Simulation summary

Q: What does HSE06 give for RaFe2CmO5 (#123)?
A: The sizes of the largest moments within atomic spheres (Cm) is 6.56 μB, the sizes of the largest moments within atomic spheres (Fe) is 3.77 μB and the sizes of the largest moments within atomic spheres (O) is 0.20 μB.

Q: What does HSE06 give for AgMnF4·4H2O (#11)?
A: The sizes of the largest moments within atomic spheres (Mn) is 3.36 μB.